First-principles data

| formula | case | functional | remark | result |
|---|---|---|---|---|
| hydroxylated m-ZrO<sub>2</sub>(-111) with 4.5 × 10¹⁴ bridging OH/cm² | reaction O-H* + Ru(tmm)(CO)3 → O-Ru(CO)3(tmm·H)* (Ru(tmm)(CO)3 = tricarbonyl(trimethylenemethane)ruthenium) at a full inhibitor layer of acetylacetone (enol) (bound by Hacac + OH* → C5H7O2* + H2O; 3.0 per nm²), less one molecule per cell,, 1.33 nm² periodic slab, gas held at 10 Pa | transition-state theory on optB88-vdW//r²SCAN+rVV10 | not checked against measurements; the product can fall back, so it assumes a further step that takes 1 s; the reference layer relaxed to a lower form; with estimated vibrations | base-10 logarithm of the per-site net rate in s⁻¹ at 150 °C, assuming no competing reactions -13.9; base-10 logarithm of the per-site net rate in s⁻¹ at 250 °C, assuming no competing reactions -13.8; base-10 logarithm of the per-site net rate in s⁻¹ at 350 °C, assuming no competing reactions -13.7 |
| half-monolayer (2×1) phase of O in triply coordinated sites on Mo(110) | N atom (in C2H6N; bonded to 2 C, and to 2 Mo of the surface) of reacted HfCp(NMe2)3 (split into C9H17HfN2 (on Mo and O) and C2H6N (on Mo)), adsorbate coverage of 0.89 per nm² | RPBE ΔSCF on r²SCAN+rVV10 geometries | not checked against measurements; other products may be lower | shift in nitrogen 1s binding energy from that of nitrogen bonded to 2 C and Hf in cyclopentadienyltris(dimethylamido)hafnium vapour, on adding the work function of the surface without the adsorbate 0.65 eV |